First-principles data

Task: estimate the hybrid DFT (HSE06) result for substitutional sodium on the aluminum site in aluminum nitride (charge +2, spin 1, about C3v symmetry, nucleus: Na with 4 N at 2.21 to 2.28 Å, part of the defect, 2.21 Å from the atom with the most spin) (remark: the ground state is unsure; may be spin-contaminated; the isotropic part lacks core polarization).
Answer: ²³Na Fermi contact term 66.0 MHz and anisotropic HFCC b for Na-23 (A_parallel = a + 2b) -10.7 MHz

Q: What does r2SCAN on HSE06 geometries give for the sodium-magnesium pair (Na_i–Mg_Si) in α-quartz silica (space group P3_221) (charge 0, spin 1/2, about C1 symmetry, nucleus: Na with 6 O at 2.19 to 2.46 Å, part of the defect, 2.46 Å from the atom with the most spin) (remark: the isotropic part lacks core polarization)?
A: The ²³Na Fermi contact term is -2.57 MHz and the anisotropic HFCC b for Na-23 (A_parallel = a + 2b) is 0.57 MHz.